We ran PET-OMAD-S (machine-learned potential) on trigonal La$_3$GeTe$_2$ (P-3m1) and found that its mean atomic volume is 32.1 Å^3/atom. When monoclinic ordered Sc$_2$Te$_{2.5}$Se$_{0.5}$ (C2) is calculated with PET-OMAD-S (machine-learned potential), the mean atomic volume is 28.3 Å^3/atom.